Simulation summary

Within PET-OMat-S (machine-learned potential), the (001) face of orthorhombic AlPdY (#62) (3.8 Å thick layer) is found to have a surface energy σ of 1.15 J m-2.

Within vdW-DF2, the (010) surface of BaLaAgS3 (P21/m) (8.5 Å film) (remark: doubtful: it includes the strain energy of another functional's geometry) is found to have a surface energy σ of 0.76 J m-2.

Within DFT (LDA), the (11-20) surface of Ba2ZnAl (R3m) (8.9 Å film) (remark: doubtful: it includes the strain energy of another functional's geometry) is found to have a surface energy σ of 0.55 J m-2.

The (010) face of monoclinic Sc5YS6 (#12) (11.0 Å thick layer) was studied in DFT-PBEsol, where its surface energy σ equals 1.10 J m-2.

The (010) face of orthorhombic Cu5Ni (#38) (3.8 Å thick layer) was studied in MACE-MPA-0 (machine-learned potential), where its surface energy σ equals 1.63 J m-2.

The (11-20) face of hexagonal Cu2NiCo3 (#187) (4.9 Å thick layer) was studied in DFT (r2SCAN), where its surface energy σ equals 2.25 J m-2.

The (11-20) surface of LaYO2 (R-3m) (13.4 Å film) was studied in HSE12s (remark: doubtful: it includes the strain energy of another functional's geometry), where its surface energy σ equals 0.85 J m-2.

Within PET-OMat-S (machine-learned potential), the (111) face of cubic terbium hexaboride (#221) (9.4 Å thick layer) is found to have a surface energy σ of 1.44 J m-2.

Within hybrid DFT (HSE06), the (010) face of monoclinic Cd4MgSe2Te3 (#8) (8.9 Å thick layer) is found to have a surface energy σ of 0.27 J m-2.

The (100) face of tetragonal SnRh3 (#139) (5.9 Å thick layer) was studied in SevenNet-l3i5 (machine-learned potential), where its surface energy σ equals 1.56 J m-2.

Within PET-MAD-S 1.6 (machine-learned potential), the (110) face of chalcopyrite copper gallium diselenide (4.0 Å thick layer) is found to have a surface energy σ of 0.37 J m-2.

Within hybrid DFT (HSE06), the (100) face of tetragonal Zn2Rh2Ba (#139) (9.0 Å thick layer) (remark: doubtful: it includes the strain energy of another functional's geometry) is found to have a surface energy σ of 1.03 J m-2.

Within DFT-PBEsol, the (001) surface of MgRh4Ge6 (I-42m) (13.6 Å film) is found to have a surface energy σ of 1.44 J m-2.

The (110) surface of MgZrRhZn (F-43m) (6.8 Å film) was studied in DFT-PBEsol, where its surface energy σ equals 1.55 J m-2.

Within DFT (r2SCAN), the (110) surface of SnPo (F-43m) (5.1 Å film) is found to have a surface energy σ of 0.09 J m-2.

The (100) face of tetragonal NbVO4 (#113) (4.7 Å thick layer) was studied in DFT (r2SCAN), where its surface energy σ equals 1.12 J m-2.

The (110) surface of Zr3AlN (Cmcm) (6.4 Å film) was studied in DFT-PBEsol, where its surface energy σ equals 2.21 J m-2.

The (10-10) face of hexagonal SnPtCa (#189) (6.4 Å thick layer) was studied in hybrid DFT (HSE06) (remark: doubtful: it includes the strain energy of another functional's geometry), where its surface energy σ equals 0.92 J m-2.

Within r2SCAN+SOC, the (110) face of cubic RuV3 (#225) (8.4 Å thick layer) is found to have a surface energy σ of 3.02 J m-2.

The (0001) face of trigonal Al2YbGe2 (#164) (20.2 Å thick layer) was studied in WC (remark: doubtful: it includes the strain energy of another functional's geometry), where its surface energy σ equals 0.95 J m-2.

Within DFT-PBEsol, the (001) face of tetragonal SnCuPd (#139) (20.3 Å thick layer) is found to have a surface energy σ of 0.89 J m-2.

Within hybrid DFT (HSE06), the (100) face of tetragonal TiZnBaSe4 (#125) (12.2 Å thick layer) is found to have a surface energy σ of 0.18 J m-2.

Within SevenNet-0 (machine-learned potential), the (100) face of tetragonal holmium orthovanadate (#141) (3.6 Å thick layer) is found to have a surface energy σ of 0.63 J m-2.

The (11-20) face of zeta-V4C3 (7.2 Å thick layer) was studied in hybrid DFT (HSE06) (remark: doubtful: it includes the strain energy of another functional's geometry), where its surface energy σ equals 3.47 J m-2.